Simulation summary

- Mn at the bcc Mo Σ9 (221)[1-10] symmetric tilt GB, substituting on the most compressed Mo site, one solute atom per 0.89 nm²: DFT-r2SCAN (remark: this method missed its lab check) solute segregation energy, referenced to a substitutional site in bulk Mo (negative values favour segregation) -0.90 eV